First-principles data

| Formula | Symmetry | System | Theory | Remark | Result |
|---|---|---|---|---|---|
| FeCo₂Sn | P4/mmm | - | DFT-PBEsol | - | orbital moment of the most magnetic element 0.076 μB |
| TiCrIrZn | F4̄3m | -2% uniaxial strain parallel to [001] | WC | - | orbital moment of the most magnetic element 0.041 μB |
| BaYMn4P4 | P4/mmm | at 1.5 GPa | DFT (r2SCAN) | doubtful | orbital moment of the most magnetic element 0.023 μB |
| RuFe₂AlC | P4/mmm | - | DFT-PBEsol | - | orbital moment of the most magnetic element 0.025 μB; ν_VRH 0.199; longitudinal wave velocity of the polycrystalline aggregate 6.293 km/s; transverse sound velocity v_t of the polycrystalline aggregate 3.859 km/s; elastic-constant Debye temperature T_D 568.1 K |
| MnFe₃PtPd | Pmm2 | - | DFT (r2SCAN) | doubtful | orbital moment of the most magnetic element 0.048 μB |
| CoCu₂ | P3̄m1 | (0001) plane strained biaxially by +1.5% | DFT (LDA) | - | orbital moment of the most magnetic element 0.081 μB |
| FeNiCu2 | P4mm | - | optPBE-vdW | - | orbital moment of the most magnetic element 0.068 μB |
| VCrMnGe | F4̄3m | -2.4% uniaxial strain parallel to [110] | DFT-PBEsol | doubtful | orbital moment of the most magnetic element 0.012 μB; E_strain 5.823 meV atom⁻¹; uniaxial stress σ (positive in tension) -6.201 GPa |
| bcc Fe | Im-3m | -0.8% uniaxial strain along [111] | DFT (LDA) | - | orbital moment of the most magnetic element 0.055 μB; E_strain 1.019 meV atom⁻¹; uniaxial stress σ (positive in tension) -3.392 GPa |
| MnPtPd₂ | P4/mmm | - | DFT-PBEsol | - | orbital moment of the most magnetic element 0.043 μB; ν_VRH 0.324; longitudinal wave velocity of the polycrystalline aggregate 4.814 km/s; transverse sound velocity v_t of the polycrystalline aggregate 2.456 km/s; elastic-constant Debye temperature T_D 337.5 K |
| Ti₂MnFe | Pm3̄m | - | DFT (r2SCAN) | doubtful | orbital moment of the most magnetic element 0.015 μB; relative energy E_rel (reference: Fm3̄m ordering) -11.46 meV atom⁻¹; ν_VRH 0.115; longitudinal wave velocity of the polycrystalline aggregate 5.363 km/s; transverse sound velocity v_t of the polycrystalline aggregate 3.537 km/s; elastic-constant Debye temperature T_D 489.4 K |
| Ni₃Ag | Pmm2 | - | DFT (LDA) | - | orbital moment of the most magnetic element 0.048 μB |
| FeAlSn | I4mm | (001) plane strained biaxially by +2.25% | DFT-PBEsol | - | orbital moment of the most magnetic element 0.045 μB; average in-plane normal stress (+ tensile, − compressive) 3.236 GPa |
| ZrCrIr₆ | P4/mmm | lattice fixed to that of VCrIr₆ | DFT (r2SCAN) | doubtful | orbital moment of the most magnetic element 0.011 μB |
| HfVCoSi₂ | I4̄m2 | lattice fixed to that of HfZrCoSi₂ | DFT (r2SCAN) | doubtful | orbital moment of the most magnetic element -0.059 μB |
| VMnCoCu | Pmmm | - | DFT-PBEsol | doubtful | orbital moment of the most magnetic element 0.017 μB; Voigt–Reuss–Hill shear modulus 105.8 GPa; polycrystalline Young's modulus (Hill) 271.1 GPa; ν_VRH 0.281; longitudinal wave velocity of the polycrystalline aggregate 6.404 km/s; transverse sound velocity v_t of the polycrystalline aggregate 3.536 km/s |